1. luzonite-type In0.25Ga0.75P: PET-OMAD-S (machine-learned potential) atomic volume 21.4 A^3/atom
2. TiTaSi4 (#22): r²SCAN atomic volume 14.2 A^3/atom
3. MnNiTi2O6 (#146): GGA-PBE (remark: not the ground state) atomic volume 10.6 A^3/atom
4. GaAl2InO6 (#6): GGA-PBEsol atomic volume 10.2 A^3/atom